Calculated properties

crystal & space group & functional & result \\
\hline
MgHf$_{4}$InN$_{2}$ & P$\bar{6}$m2 & DFT (r2SCAN) & bare Drude plasma energy 3.12 eV; minimum principal-axis bare plasma energy ħω_p,min 2.89 eV; lowest plasmon energy 14.46 eV; percentage of solar radiation absorbed by an opaque slab 45 %; daylight transmission at 10 nm thickness 25 %; bandwidth of hyperbolic dispersion 0.00 eV \\
Ni$_{4}$AuZn$_{3}$ & Pmma & DFT (r2SCAN) & imaginary part of the dielectric constant due to interband transitions at 3 eV 10; imaginary part of the dielectric constant due to interband transitions at 5 eV 6.2 \\
MnPd$_{3}$Ga & C2/c & DFT (r2SCAN) & Drude plasma energy ħΩ_p 4.10 eV; root mean square (RMS) electron velocity on the Fermi surface 5.28 ×10⁵ m/s; figure of merit ρ$_{0λ}$ 16.4 ×10⁻¹⁶ Ω m²; lowest plasma frequency ω$_{p}$ 3.50 eV; maximum plasma energy ħω_p 4.50 eV; resistivity × MFP along the best axis 13.9 ×10⁻¹⁶ Ω m² \\
LiYSc4S8 & R3m & DFT (r2SCAN) & E$_{hull}$ 65 meV atom⁻¹; cohesive energy (E$_{coh}$) 5.37 eV atom⁻¹; ρ$_{calc}$ 2.81 g/cm^3 \\
C$_{13}$H$_{13}$BrCuN$_{2}$O$_{2}$ & P$\bar{1}$ & r2SCAN+rVV10 & effective electron mass at 5° to the c direction 29 m0 \\
AgBiO2 & P21/m & r2SCAN+SOC & spin splitting ΔE$_{VB}$ 0.00 meV; valence-band spin-splitting strength α$_{v}$ 0.00 eV Å; spin splitting Δ$_{CB}$ 0.00 meV; CB spin-splitting coefficient α 0.00 eV Å \\
MnIn2Cl4 & Pbam & r2SCAN+U+rVV10 & m$_{e}$* 0.48 m0 \\
Hf$_{2}$Pd$_{8}$P & Immm & DFT (r2SCAN) & first-neighbor distance r(Pd–P) 2.26 Å; minimum Pd–Pd interatomic distance 2.74 Å; first-neighbor distance r(Hf–Pd) 2.79 Å \\
BaPtIn & P213 & DFT (r2SCAN) & mean Bader effective charge Q$_{B}$ of Ba 1.29 e; mean Bader effective charge Q$_{B}$ of Pt -1.48 e; mean Bader effective charge Q$_{B}$ of In 0.19 e \\
C$_{14}$H$_{13}$N$_{3}$O & P2$_{1}$ & r2SCAN+rVV10 & mean Bader basin volume V$_{Bader}$ of C 10.2 Å3; mean Bader basin volume V$_{Bader}$ of H 6.6 Å3; mean Bader basin volume V$_{Bader}$ of O 14.0 Å3; mean Bader basin volume V$_{Bader}$ of N 13.9 Å3 \\
Li$_{2}$AmSiO$_{4}$ & I$\bar{4}$2m & hybrid DFT (HSE06) & theoretical energy gap 2.14 eV \\
MgCo$_{2}$(PO$_{4}$)$_{2}$F$_{2}$ & P$\bar{1}$ & r2SCAN+U & elastic constant C$_{44}$ 66.3 GPa; elastic constant C$_{55}$ 71.1 GPa; elastic constant C$_{66}$ 44.5 GPa; elastic constant C$_{14}$ -0.1 GPa; elastic constant C$_{15}$ -31.2 GPa; elastic constant C$_{16}$ -8.3 GPa \\